Simulation summary

[transition-state theory on r²SCAN+rVV10] non-crystalline SiO2 with 4.1 surface OH groups per square nanometer, reaction OH* + OctSH → C8H17S* + H2O (OctSH = 1-octanethiol), 2.90 nm² surface unit cell, gas-phase pressure of 10 Pa (remark: not checked against measurements; one patch of a glass that a learned potential made; the slab has a lower form): Arrhenius activation energy for desorption of the gaseous product at 250 °C = 0.47 eV, log10 of the pre-exponential of the product desorption step in s⁻¹ at 250 °C = 15.4, log10 k in s⁻¹ for the product desorption step at 250 °C = 10.9
[transition-state theory on ωB97M-V//r²SCAN+rVV10] non-crystalline Ta2O5 with 4.7 surface OH groups per square nanometer, reaction O-H* + RuCpEt(CO)2 → O-Ru(C5H5)(CO)2* + C2H6 (RuCpEt(CO)2 = dicarbonyl(cyclopentadienyl)(ethyl)ruthenium), 1.27 nm² surface unit cell, gas-phase pressure of 10 Pa (remark: not checked against measurements; one patch of a glass that a learned potential made; the slab has a lower form): Arrhenius activation energy for desorption of the gaseous product at 250 °C = 0.17 eV, log10 k in s⁻¹ for the product desorption step at 250 °C = 12.3
[transition-state theory on HSE06-D3(BJ)//r²SCAN+rVV10] Si0.5Ge0.5(100)-(2×1), with one H on each dimer atom, reaction Si-H* + HfCl4 → Si-Cl* + HfHCl3, 1.22 nm² cell, gas at 10 Pa (remark: not checked against measurements; one random arrangement of the alloy): Arrhenius activation energy for desorption of the gaseous product at 250 °C = 0.72 eV, log10 k in s⁻¹ for the product desorption step at 250 °C = 10.4
[transition-state theory on HSE06-D3(BJ)//r²SCAN+rVV10] amorphous HfO2 with 6.7 OH per nm², reaction OH* + BuCCH → C6H9* + H2O (BuCCH = 1-hexyne), 1.19 nm² cell, gas at 10 Pa (remark: not checked against measurements; one patch of a glass that a learned potential made): Arrhenius activation energy for desorption of the gaseous product at 250 °C = 0.72 eV, log10 k in s⁻¹ for the product desorption step at 250 °C = 9.7
[transition-state theory on HSE06-D3(BJ)//r²SCAN+rVV10] non-crystalline Al2O3 with 7.2 surface OH groups per square nanometer, reaction [C2H3O2]* + Mo(cht)(CO)3 → [C2H3O2]Mo(cht)(CO)2* + CO (Mo(cht)(CO)3 = tricarbonyl(cycloheptatriene)molybdenum) at a full inhibitor layer of acetic acid (bound by AcOH + OH* → C2H3O2* + H2O; 5.4 per nm²), less one molecule per cell,, 1.11 nm² surface unit cell, gas-phase pressure of 10 Pa (remark: not checked against measurements; one patch of a glass that a learned potential made; the reference layer relaxed to a lower form; the slab has a lower form; with estimated vibrations): Arrhenius activation energy for desorption of the gaseous product at 250 °C = 0.18 eV, log10 k in s⁻¹ for the product desorption step at 250 °C = 12.7
[transition-state theory on optB88-vdW//r²SCAN+rVV10] amorphous Si3N4 with surface densities of 4.3 NH2 and 4.3 NH per nm², reaction CH3O3S* + H* → MeSO3H at a full inhibitor layer of methanesulfonic acid (bound by MeSO3H + NH2* → CH3SO3* + NH3; 3.4 per nm²), 1.16 nm² periodic slab model (remark: r2SCAN+rVV10 missed its lab check on layers' densities and losses; its edge-sharing tetrahedra may be unusually reactive; one patch of a glass that a learned potential made; the slab has a lower form): Arrhenius activation energy for desorption of the gaseous product at 250 °C = 1.18 eV, log10 k in s⁻¹ for the product desorption step at 250 °C = 5.9
[transition-state theory on r²SCAN+rVV10] H/Si(100)-(2×1) at one H per dimer atom, reaction Ru(tmm)(CO)3 → Ru(tmm)(CO)2* + CO (Ru(tmm)(CO)3 = tricarbonyl(trimethylenemethane)ruthenium), 1.18 nm² surface unit cell, gas-phase pressure of 10 Pa (remark: not checked against measurements; with estimated vibrations): Arrhenius activation energy for desorption of the gaseous product at 250 °C = 0.12 eV, log10 of the pre-exponential of the product desorption step in s⁻¹ at 250 °C = 12.7, log10 k in s⁻¹ for the product desorption step at 250 °C = 11.5
[transition-state theory on HSE06-D3(BJ)//r²SCAN+rVV10] amorphous MoO3 with 4.1 OH per nm² (a model of molybdenum's native oxide), reaction O-H* + Hf(NEtMe)4 → O-Hf(NEtMe)3* + HNEtMe (Hf(NEtMe)4 = tetrakis(ethylmethylamido)hafnium), 1.46 nm² cell, gas at 10 Pa (remark: not checked against measurements; an upper limit; one patch of a glass that a learned potential made): Arrhenius activation energy for desorption of the gaseous product at 250 °C = 0.61 eV, log10 k in s⁻¹ for the product desorption step at 250 °C = 12.6
[transition-state theory on optB88-vdW//r²SCAN+rVV10] W native oxide, modeled as a-WO3 with 4.1 OH/nm², reaction O-H* + HfCp(NMe2)3 → O-Hf(C5H5)(NMe2)2* + HNMe2 (HfCp(NMe2)3 = (cyclopentadienyl)tris(dimethylamido)hafnium), 1.46 nm² surface unit cell, gas-phase pressure of 10 Pa (remark: not checked against measurements; an upper limit; one patch of a glass that a learned potential made): Arrhenius activation energy for desorption of the gaseous product at 250 °C = 0.77 eV, log10 k in s⁻¹ for the product desorption step at 250 °C = 11.0
[transition-state theory on r²SCAN+rVV10] a-Si2N2O with mixed termination (1.7 NH2 + 3.4 OH + 3.4 NH per nm²), reaction O-H* + HfCl4 → O-HfCl3* + HCl, 1.18 nm² surface unit cell, gas-phase pressure of 10 Pa (remark: not checked against measurements; its edge-sharing tetrahedra may be unusually reactive; one patch of a glass that a learned potential made; the adsorbed by-product has given its proton to another atom; the slab has a lower form): Arrhenius activation energy for desorption of the gaseous product at 250 °C = 0.61 eV, log10 of the pre-exponential of the product desorption step in s⁻¹ at 250 °C = 16.2, log10 k in s⁻¹ for the product desorption step at 250 °C = 10.3
[transition-state theory on rev-vdW-DF2//r²SCAN+rVV10] non-crystalline TiO2 with 4.1 surface OH groups per square nanometer, reaction O-H* + Ru(EtCp)2 → O-Ru(EtCp)* + EtCpH (Ru(EtCp)2 = bis(ethylcyclopentadienyl)ruthenium) at a full inhibitor layer of aniline (bound by aniline + OH* → C6H6N* + H2O; 2.7 per nm²), less one molecule per cell,, 1.46 nm² surface unit cell, gas-phase pressure of 10 Pa (remark: not checked against measurements; one patch of a glass that a learned potential made; the separated products may be too high; with estimated vibrations): Arrhenius activation energy for desorption of the gaseous product at 250 °C = 0.82 eV, log10 k in s⁻¹ for the product desorption step at 250 °C = 10.4
[transition-state theory on r²SCAN+rVV10] clean copper (111) surface, reaction [C6H6N]* + Hf(OtBu)4 → OtBu* + [C6H6N]Hf(OtBu)3 (Hf(OtBu)4 = tetrakis(tert-butoxo)hafnium) at a full inhibitor layer of aniline (bound by aniline → C6H6N* + ½ H2; 5.4 per nm²), 1.48 nm² surface unit cell, gas-phase pressure of 10 Pa (remark: not checked against measurements; a surface atom is drawn up, over an unknown barrier; with estimated vibrations): Arrhenius activation energy for desorption of the gaseous product at 250 °C = 1.26 eV, log10 of the pre-exponential of the product desorption step in s⁻¹ at 250 °C = 19.6, log10 k in s⁻¹ for the product desorption step at 250 °C = 7.5
[transition-state theory on ωB97M-V//r²SCAN+rVV10] OH/H2O-terminated GaN(0001), with OH on 3/4 and H2O on 1/4 of the topmost Ga atoms, reaction OH* + aniline → NHPh* + H2O, 1.05 nm² surface unit cell, gas-phase pressure of 10 Pa (remark: not checked against measurements; other bonds change too; the polar slab has an unscreened field; the slab has a lower form): Arrhenius activation energy for desorption of the gaseous product at 250 °C = 0.60 eV, log10 k in s⁻¹ for the product desorption step at 250 °C = 10.8
[transition-state theory on optB88-vdW//r²SCAN+rVV10] clean molybdenum (110) surface, reaction C4H4N* + H2 → pyrrole + H* at a full inhibitor layer of pyrrole (bound by pyrrole → C4H4N* + ½ H2; 4.6 per nm²), 1.54 nm² surface unit cell, gas-phase pressure of 10 Pa (remark: r2SCAN+rVV10 missed its lab check on layers' densities and losses): Arrhenius activation energy for desorption of the gaseous product at 250 °C = 0.59 eV, log10 k in s⁻¹ for the product desorption step at 250 °C = 9.9
[transition-state theory on r²SCAN+rVV10] Cu2O(100) with 5.6×10¹⁴ cm⁻² bridging OH (copper native oxide model), reaction Mo(CO)6 → Mo(CO)5* + CO, 1.43 nm² surface unit cell, gas-phase pressure of 10 Pa (remark: not checked against measurements): Arrhenius activation energy for desorption of the gaseous product at 250 °C = 0.44 eV, log10 of the pre-exponential of the product desorption step in s⁻¹ at 250 °C = 16.4, log10 k in s⁻¹ for the product desorption step at 250 °C = 12.2
[transition-state theory on r²SCAN+rVV10] bare TiN(100) surface, reaction [C6H6N]* + Mo(PhEt)2 → [C6H6N]Mo(PhEt)* + PhEt (Mo(PhEt)2 = bis(ethylbenzene)molybdenum) at a full inhibitor layer of aniline (bound by aniline → C6H6N* + ½ H2; 4.5 per nm²), less one molecule per cell,, 1.78 nm² surface unit cell, gas-phase pressure of 10 Pa (remark: not checked against measurements; with estimated vibrations): Arrhenius activation energy for desorption of the gaseous product at 250 °C = 0.69 eV, log10 of the pre-exponential of the product desorption step in s⁻¹ at 250 °C = 16.2, log10 k in s⁻¹ for the product desorption step at 250 °C = 9.5